First-principles data

crystal & case & method & remark & result \\
\hline
amorphous InGaZnO4 surface at a coverage of 6.9 OH per nm² & surface Zn atom (bonded to 4 O; 1.0 Å below the adsorbate-free surface's top heavy atom; one of 2 alike) beside intact adsorbed SiF4, coverage 0.86 per nm² & r2SCAN+rVV10 & one small patch, and a learned potential made the glass; the surface is metastable, as it has a lower form; a bond of the surface opens & shortest Zn–O bond 1.86 angstrom; longest Zn–O bond length 2.06 angstrom \\
hydroxylated wz-ZnO(0001) (5.6 μ-OH nm⁻²) & surface Zn atom (bonded to 3 O, and to Cl of the adsorbate; 1.4 Å below the adsorbate-free surface's top heavy atom) beside intact adsorbed MoO2Cl2, coverage 0.92 per nm² & r2SCAN+rVV10 & the slab has an unscreened polarization field; partly dissociated, with a bond stretched by over 18%; a bond of the surface opens & shortest Zn–O bond 1.95 angstrom; longest Zn–O bond length 1.96 angstrom; Zn–Cl bond length to the adsorbate 2.42 angstrom \\